When WYMgCaO6 (Cm, No. 8) is calculated with DFT-LDA (remark: doubtful: it includes the strain energy of another functional's geometry), the energy of formation is -3.06 eV/atom.